clean (110) surface of molybdenum in comparison with amorphous SiO2 bearing 4.1 OH per square nanometer, initial uptake of MoCl5 after the inhibitor aniline (100 Pa; a layer with a one-molecule gap in each cell wherever it stays), precursor pressure at the surface 10 Pa
functional: transition-state theory on optB88-vdW//r2SCAN+rVV10 (no better than guessing on published processes)
remark: r2SCAN+rVV10 missed its lab check on sticking probabilities; first steps on ideal surfaces, not a film's selectivity; one patch of a glass that a learned potential made; the slab has a lower form; this approach missed its lab check on selectivity; uptake on Mo(110) may be too high; uptake on SiO2 may be too low
log10 of the relative uptake rate on Mo(110) versus SiO2 at 250 °C: 0.0
log10 of the relative uptake rate on Mo(110) versus SiO2 at 400 °C: 0.4
log10 of the relative uptake rate on Mo(110) versus SiO2 at 550 °C: 1.0